Q: What does HSE06 give for the (100) surface of Y2Zn2Al (P4/mbm) (10.4 Å film)?
A: The work function is 2.94 eV.